We ran r²SCAN+D4 on the (0001) surface of ZrB [R-3m] and found that its surface energy γ is 1.87 J/m^2.
We ran r2SCAN on the ordered Sn0.25Si0.75(113) surface [P-4m2, No. 115] and found that its surface energy γ is 1.10 J/m^2.
We ran r2SCAN on a (110)-oriented surface of gallium tantalate (GaTaO4) [Pnc2, No. 30] and found that its surface energy γ is 1.40 J/m^2.
We ran r2SCAN on a (0001)-oriented surface of platinum silicide (Pt2Si3) [P6_3/mmc, No. 194] and found that its surface energy γ is 1.29 J/m^2.
When the CaAl2Si2-type BaCd2As2(0001) surface is calculated with r2SCAN, the surface energy γ is 0.52 J/m^2.
We ran r2SCAN on a (001)-oriented surface of thallium lanthanum fluoride (TlLaF4) [P4/mmm, No. 123] (remark: may be polar) and found that its surface energy γ is 1.04 J/m^2.
When the ZnIn2GeN4(101) surface [I-42m, No. 121] is calculated with r²SCAN+rVV10, the surface energy γ is 2.16 J/m^2.
When the (110) surface of Cu2MgGeTe4 [I-4] is calculated with r2SCAN, the surface energy γ is 0.41 J/m^2.
We ran r2SCAN on the (100) surface of RhIrB [Pnma] and found that its surface energy γ is 2.14 J/m^2.
When a (001)-oriented surface of barium scandium bismuth oxide (BaSc2Bi2O) [P4/mmm, No. 123] is calculated with r²SCAN+rVV10, the surface energy γ is 0.68 J/m^2.
When the TmIn(BO3)2(10-14) surface [R-3, No. 148] is calculated with r2SCAN, the surface energy γ is 0.95 J/m^2.
When the ordered InSb0.5P0.5(110) surface [I-42d, No. 122] is calculated with r2SCAN, the surface energy γ is 0.55 J/m^2.
When a (112)-oriented surface of CoAl6 intermetallic [Cmcm, No. 63] (spin-unpolarized) is calculated with PBEsol (remark: perhaps lowered by a distortion), the surface energy γ is 1.08 J/m^2.
We ran r²SCAN+rVV10 on the ordered Cd0.5Zn0.5SiAs2(110) surface [I-4, No. 82] and found that its surface energy γ is 0.82 J/m^2.
When the rhombohedral aluminum carbide(0001) surface is calculated with r²SCAN+rVV10, the surface energy γ is 1.40 J/m^2.
When a (11-21)-oriented surface of calcium zinc oxide (CaZn4O5) [P3m1, No. 156] is calculated with r2SCAN, the surface energy γ is 0.80 J/m^2.
When a (01-15)-oriented surface of lithium cadmium oxide (Li2Cd5O5) [P3m1, No. 156] is calculated with r2SCAN, the surface energy γ is 0.76 J/m^2.
We ran r2SCAN on the (10-4) surface of Sc6Te2S [P21/c] and found that its surface energy γ is 0.95 J/m^2.
We ran r2SCAN on a (331)-oriented surface of Fe2CrAl intermetallic [Fm-3m, No. 225] and found that its surface energy γ is 2.44 J/m^2.
When a (151)-oriented surface of Mn2CuAl3 intermetallic [Cmmm, No. 65] is calculated with r2SCAN, the surface energy γ is 1.70 J/m^2.
We ran r²SCAN+rVV10 on a (101)-oriented surface of lithium strontium nitride (LiSrN) [P4_2/mmc, No. 131] and found that its surface energy γ is 0.89 J/m^2.
We ran r2SCAN on the ordered Pd3Ga0.5Al0.5(112) surface [P4/mmm, No. 123] and found that its surface energy γ is 1.33 J/m^2.
When the (113) surface of Al2AsP [P-4m2] is calculated with r2SCAN, the surface energy γ is 1.18 J/m^2.
We ran r2SCAN on the ZnInAsSe(122) surface [Pmn2_1, No. 31] and found that its surface energy γ is 0.50 J/m^2.
We ran r2SCAN on a (110)-oriented surface of Ta2WOs intermetallic [Fm-3m, No. 225] and found that its surface energy γ is 3.28 J/m^2.
We ran r2SCAN on a (103)-oriented surface of TiW3 intermetallic [Immm, No. 71] and found that its surface energy γ is 3.42 J/m^2.
We ran r2SCAN on a (301)-oriented surface of MnCu8 intermetallic [I4/mmm, No. 139] and found that its surface energy γ is 1.52 J/m^2.
When a (110)-oriented surface of nickel niobate (NiNb2O6) [P4_2/mnm, No. 136] is calculated with r²SCAN+U, the surface energy γ is 1.04 J/m^2.
We ran r2SCAN on the (103) surface of PaSc3Os4 [P4/mmm] and found that its surface energy γ is 2.24 J/m^2.
When the Ca2Cu3SbO6(10-10) surface [R-3c, No. 167] is calculated with r2SCAN, the surface energy γ is 1.08 J/m^2.
We ran r2SCAN on a (211)-oriented surface of MnIr8 intermetallic [I4/mmm, No. 139] and found that its surface energy γ is 2.80 J/m^2.
We ran r2SCAN on a (001)-oriented surface of PrRuAl4 intermetallic [Pmma, No. 51] and found that its surface energy γ is 1.24 J/m^2.